Simulation summary

Q: What does r2SCAN give for Zr2HfN3 (P-3m1)?
A: The volumetric mass density is 9.387 g/cc, the mean nearest-neighbor separation is 2.265 Å, the length of lattice vector a is 3.224 Å, the cell length c is 15.84 Å and the mean distance between the zirconium site and the 6 closest atoms is 2.303 Å.

Q: What does PBE give for ScIn5N6 (Cm)?
A: The volumetric mass density is 6.145 g/cc, the mean nearest-neighbor separation is 2.160 Å, the length of lattice vector a is 13.03 Å, the cell length b is 3.575 Å, the cell length c is 8.424 Å and the β angle of the conventional unit cell is 104.5 °.

Q: What does PBEsol give for TiHf2O6 (P-3m1)?
A: The volumetric mass density is 9.057 g/cc, the mean nearest-neighbor separation is 2.109 Å, the length of lattice vector a is 3.530 Å, the cell length c is 8.508 Å and the mean distance between the titanium site and the 8 closest atoms is 2.103 Å.

Q: What does PBEsol give for alpha-quartz-type CO2?
A: The volumetric mass density is 3.397 g/cc, the mean nearest-neighbor separation is 1.394 Å, the length of lattice vector a is 4.028 Å, the cell length c is 4.593 Å and the smallest separation between any carbon atom and another atom is 1.394 Å.
Measurements on CO2 (solid, Pa-3) find a density of 1.56 g/cm³ (solid).

Task: estimate the PBE result for LaB3O6 (C2).
Answer: volumetric mass density 3.688 g/cc, mean nearest-neighbor separation 1.481 Å, length of lattice vector a 6.346 Å, cell length b 6.073 Å, cell length c 6.665 Å and mean distance between the lanthanum site and the 6 closest atoms 2.455 Å
In experiments on LaB3O6 (monoclinic, C2/c), the density is 4.18 g/cm³ (single crystal).

Q: What does PBE give for cubic Laves phase Co2Ta (+2.4% uniaxial strain along [001])?
A: The volumetric mass density is 12.89 g/cc, the mean nearest-neighbor separation is 2.502 Å, the minimum first-shell coordination distance d_min of Co is 2.363 Å, the longest Co bond length in the first coordination shell is 2.401 Å and the average lateral strain is -0.718 %.
In the lab, unstrained Co2Ta (α, MgZn2 type, P63/mmc) shows a density of 12.73 g/cm³ (X-ray density, X-ray diffraction).

Task: estimate the PBE+D3(BJ) result for ordered WS1.5Se0.5 (P-6m2) (P-6m2 order with 15% unlike pairs).
Answer: volumetric mass density 8.351 g/cc, mean nearest-neighbor separation 2.440 Å, length of lattice vector a 3.183 Å and cell length c 24.60 Å

Task: estimate the PBEsol result for Bi2Mg2Sr (P-3m1).
Answer: volumetric mass density 5.871 g/cc, mean nearest-neighbor separation 3.025 Å, length of lattice vector a 4.791 Å, cell length c 7.886 Å and mean distance between the strontium site and the 6 closest atoms 3.399 Å

Q: What does PBEsol give for GeZnO2 (Pmc21)?
A: The volumetric mass density is 4.660 g/cc, the mean nearest-neighbor separation is 1.889 Å, the length of lattice vector a is 3.194 Å, the cell length c is 5.059 Å and the mean distance between the germanium site and the 4 closest atoms is 2.282 Å.

Task: estimate the PBE result for CdTe (+0.8% uniaxial strain along [001]).
Answer: volumetric mass density 5.547 g/cc, mean nearest-neighbor separation 2.858 Å, minimum first-shell coordination distance d_min of Te 2.858 Å, longest Te bond length in the first coordination shell 2.858 Å and average lateral strain -0.310 %
As measured, unstrained CdTe (cubic, F-43m) has a density of 5.87 g/cm³ (300 K).

Q: What does PBE give for Ru2Ta2CN3 (P3m1)?
A: The volumetric mass density is 11.06 g/cc, the mean nearest-neighbor separation is 2.044 Å, the length of lattice vector a is 3.130 Å, the cell length c is 10.93 Å and the mean distance between the ruthenium site and the 6 closest atoms is 2.378 Å.

Task: estimate the r2SCAN result for HT-clinoenstatite MgSiO3 (at 2.5 GPa).
Answer: volumetric mass density 3.171 g/cc, mean nearest-neighbor separation 1.689 Å and smallest separation between any magnesium atom and another atom 1.987 Å
Experimentally, MgSiO3 (phase not stated) at ambient pressure has a density of 3.192 g/cm³ (298 K, monoclinic crystals).